[HSE06 ΔSCF on r²SCAN geometries] amorphous In2O3, O atom (neighbours In at 2.09 Å (which has 6 O), In at 2.15 Å (6 O), In at 2.18 Å (6 O), In at 2.32 Å (6 O)), defect-free, quenched sample 2 (remark: not checked against measurements; a learned potential made the glass): core-level O 1s binding-energy shift (relative to its element's mean in the defect-free film) = 0.00 eV
[r²SCAN+rVV10] initially bare wurtzite ZnO(10-10) with 4.5 O/nm² each replaced by 2 Br, lateral cell area of 1.34 nm² (remark: a rebuilt layer, which a real surface needn't reach): highest occupied level of the slab (relative to vacuum) = -6.29 eV, lowest unoccupied level of the slab (relative to vacuum) = -5.18 eV